Calculated properties

| Formula | Symmetry | System | Method | Remark | Result |
|---|---|---|---|---|---|
| RuAl | Pm-3m | platinum on the ruthenium site | r2SCAN | - | point-defect relaxation volume from a 216-site supercell calculation 1.0 Å^3; nearest defect atom–Al distance 2.63 Å; Q_Bader(Pt), defect atom -2.29 e |
| SiBr4 adsorbed on Ru(0001), with a quarter layer of O in hcp hollows (2×2) | - | coverage 0.99 per nm², reacted: split into SiBr2 (on O and Ru) and 2 × Br (on Ru), 2 Br-Si bonds opened | r²SCAN+rVV10 | not checked against measurements; other products may be lower | reactive adsorption energy relative to the gas-phase molecule (negative = exothermic) -4.04 eV |
| hydroxylated α-Al2O3(0001), with 5.1 terminal OH and 5.1 bridging OH per nm² | - | reaction O-H* + HfCl4 → O-HfCl3* + HCl (first ligand exchange), cell area 1.37 nm² | rev-vdW-DF2//r²SCAN+rVV10 | not checked against measurements | reaction energy with reactants and products at infinite separation -0.39 eV; reaction energy ΔE from non-interacting reactants to adsorbed products, desorption not included -0.55 eV; volatile by-product desorption energy 0.17 eV |
| wurtzite ZnO with Be on 25% of the cation sites | - | stress-free, one quasi-random Zn36Be12O48 cell, single domain | HSE06 | not checked against measurements; functionals disagree widely | piezoelectric tensor component e33 0.64 C/m² |